Relaxed structures from a DFT study of Ag on Zn's site next to interstitial Li in ZnO (P63mc)

They can include metastable forms, forms that only their symmetry keeps from distorting, and reference structures, such as a clean host or a free molecule. Many lattices were held, and may come from another functional. Learned potentials proposed many of the starting structures, and made any amorphous part.

A supercell with the defect (1 Ag, 1 Li, 36 O and 35 Zn atoms, charge +1, net moment 1 μB), relaxed in r2SCAN:
73
Lattice="1.6177 -8.4059 -5.2115 -1.6177 8.4059 -5.2115 9.7063 0 -5.2115" pbc="T T T"
O 8.137 -0.938 -13.563
Zn 9.752 -1.925 -13.046
Zn 8.112 0.934 -12.992
O 8.122 -4.7 -11.101
O 9.777 -1.923 -11.074
O 6.444 3.786 -11.078
O 8.062 6.559 -11.073
O 6.473 -1.824 -11.028
O 4.868 0.935 -11.02
O 8.071 0.928 -11.01
Zn 6.481 -3.735 -10.585
Zn 4.746 -0.977 -10.527
Zn 8.199 -0.984 -10.521
Zn 6.471 1.945 -10.479
Zn 8.092 4.695 -10.458
Zn 9.723 -3.777 -10.428
Zn 1.589 -0.923 -10.424
Zn 3.239 1.877 -10.432
Zn 4.843 4.675 -10.332
Li 6.47 -0.157 -8.981
O 6.473 -3.995 -8.658
O 9.696 -3.725 -8.452
O 1.624 -0.938 -8.453
O 8.106 -0.854 -8.507
O 4.831 -0.842 -8.514
O 6.472 1.733 -8.465
O 3.181 1.897 -8.461
O 8.084 4.627 -8.485
O 1.596 4.681 -8.491
O 8.106 -6.58 -8.426
O 3.255 -3.708 -8.444
O -0.008 1.882 -8.431
O 4.87 4.636 -8.375
Zn 8.118 -4.71 -7.857
Zn 6.501 3.648 -7.853
Zn 6.469 -7.461 -7.79
Zn 4.828 -4.705 -7.838
Zn 1.637 -4.639 -7.825
Zn 3.276 -1.828 -7.841
Zn 9.665 -1.849 -7.844
Zn 1.589 0.923 -7.816
Zn -0.002 3.752 -7.824
Zn 3.185 3.757 -7.834
Zn 1.561 6.522 -7.832
Zn 4.861 6.55 -7.834
Zn 4.722 0.993 -7.735
Zn 8.218 0.985 -7.732
Ag 6.472 -2.284 -7.487
O 1.646 -4.666 -5.856
O 4.884 -4.653 -5.855
O 3.268 -1.842 -5.861
O -0.02 3.728 -5.852
O 3.2 3.742 -5.872
O 1.543 6.499 -5.861
O 3.244 -7.468 -5.839
O 1.61 0.934 -5.842
O 4.83 0.971 -5.797
O 8.115 0.965 -5.796
O 6.47 -1.769 -5.46
Zn 3.251 -3.712 -5.252
Zn 1.659 -6.505 -5.185
Zn 1.642 -0.931 -5.224
Zn -0.004 1.869 -5.212
Zn 3.195 1.905 -5.192
Zn 6.471 1.871 -5.189
Zn 1.593 4.649 -5.207
Zn 4.783 -0.861 -5.108
Zn 8.16 -0.867 -5.112
O 1.59 -0.933 -3.253
O 3.228 1.842 -3.224
O 0.047 1.903 -3.24
O 4.817 -0.933 -3.137
Zn 1.623 0.912 -2.599

A supercell with the defect (1 Ag, 1 Li, 36 O and 35 Zn atoms, charge +1, net moment 1 μB), relaxed in HSE06:
73
Lattice="1.6177 -8.4059 -5.2115 -1.6177 8.4059 -5.2115 9.7063 0 -5.2115" pbc="T T T"
O 8.131 -0.941 -13.569
Zn 9.75 -1.92 -13.045
Zn 8.111 0.931 -12.992
O 8.12 -4.699 -11.095
O 9.77 -1.916 -11.072
O 6.438 3.792 -11.082
O 8.062 6.559 -11.069
O 6.471 -1.823 -11.027
O 4.866 0.935 -11.017
O 8.072 0.928 -11.009
Zn 6.478 -3.737 -10.589
Zn 4.751 -0.977 -10.52
Zn 8.192 -0.984 -10.516
Zn 6.47 1.945 -10.486
Zn 8.089 4.694 -10.455
Zn 9.724 -3.773 -10.432
Zn 1.591 -0.921 -10.425
Zn 3.239 1.883 -10.433
Zn 4.843 4.672 -10.317
Li 6.471 -0.151 -8.988
O 6.474 -3.953 -8.649
O 9.695 -3.727 -8.454
O 1.626 -0.936 -8.453
O 4.853 -0.863 -8.499
O 8.085 -0.875 -8.493
O 6.473 1.735 -8.469
O 3.188 1.894 -8.461
O 8.085 4.629 -8.48
O 1.597 4.677 -8.486
O 8.103 -6.582 -8.425
O 3.255 -3.71 -8.446
O -0.009 1.879 -8.431
O 4.869 4.638 -8.369
Zn 8.122 -4.716 -7.863
Zn 6.469 -7.468 -7.788
Zn 4.823 -4.713 -7.843
Zn 1.639 -4.644 -7.827
Zn 9.672 -1.853 -7.84
Zn 3.269 -1.833 -7.839
Zn 1.592 0.926 -7.816
Zn -0.004 3.748 -7.825
Zn 6.503 3.652 -7.847
Zn 3.185 3.751 -7.829
Zn 1.564 6.521 -7.832
Zn 4.86 6.551 -7.825
Zn 4.731 0.987 -7.74
Zn 8.211 0.978 -7.736
Ag 6.473 -2.28 -7.493
O 1.647 -4.664 -5.855
O 4.888 -4.642 -5.86
O 3.268 -1.841 -5.858
O -0.023 3.73 -5.851
O 3.199 3.742 -5.867
O 1.547 6.505 -5.859
O 3.246 -7.464 -5.838
O 1.61 0.935 -5.842
O 4.832 0.973 -5.801
O 8.116 0.965 -5.798
O 6.47 -1.761 -5.506
Zn 1.657 -6.505 -5.187
Zn 3.25 -3.711 -5.248
Zn 1.641 -0.93 -5.224
Zn -0.003 1.87 -5.211
Zn 3.199 1.901 -5.195
Zn 6.473 1.868 -5.19
Zn 1.59 4.653 -5.21
Zn 4.784 -0.858 -5.112
Zn 8.16 -0.865 -5.112
O 1.589 -0.935 -3.251
O 3.233 1.84 -3.225
O 0.044 1.897 -3.237
O 4.821 -0.938 -3.145
Zn 1.625 0.913 -2.6

A supercell with the defect (1 Ag, 1 Li, 36 O and 35 Zn atoms, charge +1, net moment 1 μB), relaxed in PBEsol:
73
Lattice="1.6177 -8.4059 -5.2115 -1.6177 8.4059 -5.2115 9.7063 0 -5.2115" pbc="T T T"
O 8.134 -0.937 -13.569
Zn 9.749 -1.922 -13.046
Zn 8.11 0.934 -12.994
O 8.119 -4.696 -11.104
O 9.775 -1.922 -11.074
O 6.45 3.778 -11.073
O 8.066 6.557 -11.07
O 6.473 -1.825 -11.032
O 4.866 0.935 -11.025
O 8.075 0.928 -11.014
Zn 6.478 -3.733 -10.581
Zn 4.747 -0.975 -10.525
Zn 8.198 -0.982 -10.518
Zn 6.47 1.938 -10.476
Zn 8.092 4.694 -10.454
Zn 9.72 -3.777 -10.428
Zn 1.592 -0.925 -10.42
Zn 3.239 1.875 -10.431
Zn 4.842 4.678 -10.35
Li 6.47 -0.166 -8.974
O 6.473 -3.998 -8.659
O 9.699 -3.726 -8.453
O 1.625 -0.939 -8.451
O 8.114 -0.852 -8.508
O 4.824 -0.842 -8.515
O 6.471 1.738 -8.462
O 3.18 1.895 -8.461
O 8.084 4.629 -8.481
O 1.596 4.679 -8.487
O 8.106 -6.575 -8.427
O 3.252 -3.71 -8.446
O -0.007 1.879 -8.431
O 4.868 4.638 -8.389
Zn 8.115 -4.702 -7.852
Zn 6.496 3.652 -7.856
Zn 6.47 -7.46 -7.795
Zn 4.831 -4.698 -7.833
Zn 1.637 -4.638 -7.822
Zn 9.663 -1.85 -7.84
Zn 3.278 -1.832 -7.839
Zn 1.591 0.921 -7.812
Zn -0.002 3.749 -7.823
Zn 3.19 3.756 -7.837
Zn 1.564 6.522 -7.833
Zn 4.86 6.548 -7.836
Zn 4.721 0.991 -7.734
Zn 8.218 0.985 -7.732
Ag 6.47 -2.293 -7.488
O 1.644 -4.666 -5.854
O 4.876 -4.658 -5.851
O 3.264 -1.842 -5.859
O -0.018 3.728 -5.851
O 3.201 3.741 -5.875
O 1.545 6.5 -5.862
O 3.243 -7.471 -5.838
O 1.611 0.934 -5.84
O 4.832 0.974 -5.797
O 8.115 0.966 -5.796
O 6.471 -1.766 -5.469
Zn 1.66 -6.507 -5.184
Zn 3.249 -3.711 -5.247
Zn 1.64 -0.93 -5.22
Zn -0.004 1.871 -5.212
Zn 3.196 1.906 -5.19
Zn 6.473 1.877 -5.189
Zn 1.595 4.649 -5.207
Zn 4.785 -0.862 -5.116
Zn 8.16 -0.868 -5.118
O 1.591 -0.934 -3.25
O 3.228 1.845 -3.222
O 0.048 1.904 -3.239
O 4.819 -0.932 -3.144
Zn 1.624 0.913 -2.598

A supercell with the defect (1 Ag, 1 Li, 36 O and 35 Zn atoms, charge +1, net moment 1 μB), relaxed in RPBE:
73
Lattice="1.6177 -8.4059 -5.2115 -1.6177 8.4059 -5.2115 9.7063 0 -5.2115" pbc="T T T"
O 8.144 -0.939 -13.551
Zn 9.759 -1.937 -13.051
Zn 8.113 0.935 -12.977
O 8.121 -4.695 -11.105
O 9.797 -1.936 -11.078
O 6.439 3.802 -11.081
O 8.058 6.564 -11.076
O 6.473 -1.805 -11.022
O 4.876 0.929 -11.006
O 8.062 0.921 -10.994
Zn 6.479 -3.719 -10.602
Zn 4.724 -0.99 -10.537
Zn 8.221 -0.998 -10.528
Zn 6.47 1.967 -10.48
Zn 8.093 4.7 -10.464
Zn 9.725 -3.789 -10.423
Zn 1.583 -0.922 -10.42
Zn 3.246 1.876 -10.429
Zn 4.837 4.694 -10.333
Li 6.471 -0.154 -9.066
O 6.47 -3.991 -8.675
O 1.631 -0.942 -8.45
O 8.091 -0.86 -8.514
O 4.846 -0.849 -8.523
O 6.47 1.731 -8.468
O 3.185 1.891 -8.458
O 8.081 4.619 -8.491
O 1.595 4.674 -8.499
O 8.108 -6.577 -8.416
O 3.252 -3.71 -8.44
O 9.699 -3.725 -8.45
O -0.007 1.875 -8.427
O 4.871 4.639 -8.37
Zn 8.109 -4.696 -7.858
Zn 6.499 3.638 -7.86
Zn 6.47 -7.456 -7.778
Zn 4.835 -4.696 -7.833
Zn 1.634 -4.643 -7.824
Zn 3.29 -1.828 -7.845
Zn 9.649 -1.847 -7.846
Zn 1.594 0.919 -7.811
Zn -0.001 3.748 -7.824
Zn 3.187 3.754 -7.84
Zn 1.551 6.514 -7.837
Zn 4.861 6.554 -7.831
Zn 4.732 0.98 -7.734
Zn 8.206 0.972 -7.732
Ag 6.464 -2.274 -7.486
O 1.651 -4.67 -5.856
O 4.888 -4.656 -5.851
O 3.277 -1.839 -5.865
O -0.026 3.718 -5.852
O 3.198 3.747 -5.876
O 1.523 6.483 -5.864
O 3.25 -7.469 -5.836
O 1.612 0.936 -5.837
O 4.833 0.981 -5.793
O 8.113 0.973 -5.792
O 6.469 -1.75 -5.447
Zn 3.255 -3.71 -5.26
Zn 1.665 -6.509 -5.182
Zn 1.652 -0.93 -5.224
Zn -0.009 1.861 -5.207
Zn 3.197 1.913 -5.188
Zn 6.472 1.881 -5.18
Zn 1.586 4.635 -5.2
Zn 8.165 -0.857 -5.104
Zn 4.778 -0.848 -5.098
O 1.581 -0.935 -3.253
O 3.229 1.843 -3.217
O 0.043 1.898 -3.235
O 4.81 -0.933 -3.122
Zn 1.621 0.91 -2.597
